Calculated properties

HSE03 gives the (010) surface of Hg2ZnSeTe2 in Cm (6.6 Å film) a calculated Eg of 1.60 eV.

LDA predicts that BeZnS2 in Pna2_1 has a direction-averaged hole mass mh (harmonic mean) of 0.552 m_0.

HSE06 gives the (10-10) surface of Zr6CuAs2 in P-62m (19.2 Å film) a DOS within ~0.2 eV of EF of 0.663 states/eV per atom.

PBEsol predicts that the neutral point defect V_{Ge} (site 1 of 3) in PbGe4O9 (lead tetragermanate) in C2 (28 atoms/cell) has a total magnetization of the cell of 0.074 μB and a highest spin magnetic moment among all atomic sites of 0.239 μB.